Simulation summary

Formula, Space group, Theory, Result
CoNi2Cu, #47, r²SCAN, average Bader volume of Co 10.5 Å^3; average Bader volume of Ni 11.0 Å^3; average Bader volume of Cu 10.8 Å^3
Tl3Ca2SbO6, C2/m, r²SCAN, average Bader volume of Tl 24.6 Å^3; average Bader volume of Ca 12.0 Å^3; average Bader volume of Sb 9.4 Å^3; average Bader volume of O 14.3 Å^3
Ca2CeBr6, C2/m, r²SCAN+rVV10, average Bader volume of Ca 13.6 Å^3; average Bader volume of Ce 25.3 Å^3; average Bader volume of Br 40.6 Å^3
BaNiSe2, #129, r²SCAN, average Bader volume of Ba 26.8 Å^3; average Bader volume of Ni 12.6 Å^3; average Bader volume of Se 30.6 Å^3